Compound  Space group  System  Theory  Remark  Result  observed
1T-SnSe2  P-3m1  -  vdW-DF-cx  -  c44 10.10 GPa; Poisson's ratio (Voigt–Reuss–Hill average) 0.288  -
CdCl2-type cobaltous chloride  -  +1.6% uniaxial strain along [11-20], other dimensions held  rVV10  -  maximum local spin moment 2.508 μB; strain-induced change in total energy 1.149 meV per atom; uniaxial normal stress (compression negative) 1.089 GPa  unstrained CoCl2 (rhombohedral, R-3m): ordered moment = 3.1 μB (for Co, neutron diffraction)
TiAl2  No. 225  -  GGA-PBEsol  -  E_f 0.3 eV per atom  -
WC-type niobium(III) nitride  No. 187  +3% uniaxial strain along [1-100]  r²SCAN  -  D(E) averaged from about 0.2 eV below to about 0.2 eV above EF 0.083 states/eV per atom; strain-induced change in total energy 15.07 meV per atom; uniaxial normal stress (compression negative) 14.57 GPa  -
zirconium(IV) silicate  No. 216  -  GGA-PBEsol  -  mass density 2.171 g/cm^3; average nearest-neighbor distance 1.681 Å; lattice parameter a 8.246 Å; average distance from the Zr site to its 4 nearest neighbors 1.942 Å  ZrSiO4 (zircon, I41/amd): density = 4.7 g/cm³ (mineral)
rock salt lithium hydride  -  +2% uniaxial strain along [111], other dimensions held  LDA  -  strain-induced change in total energy 0.827 meV per atom; uniaxial normal stress (compression negative) 2.152 GPa  -
Heusler Ni2VSn  -  -  GGA-PBEsol  doubtful  magnetization M 0.0 μB per atom  -
BiAl3O6  No. 146  -  PBE+D3(BJ)  -  theoretical band gap 2.7 eV  -
high quartz (silicon(IV) oxide)  -  -  PBEsol+D3  doubtful: it includes the strain energy of another functional's geometry  E_f -2.7 eV per atom  SiO2 (α-quartz, P3121): formation enthalpy = -217.75 kcal/mol (298 K, fluorine bomb calorimetry)
B6N5As  No. 8  at 4 GPa  r²SCAN  -  atomic volume 7 Å³ per atom  -
wurtzite gallium mononitride  No. 186  on the lattice of AlN  GGA-PBE  -  theoretical minimum direct energy gap 2.400 eV  unstrained GaN (2H, P63mc): band gap = 3.5 eV (2 K, gap at Gamma)
ordered Zn0.5Hg0.5Br2  -  sheet  GGA-PBEsol  -  me* 0.43 m_e  -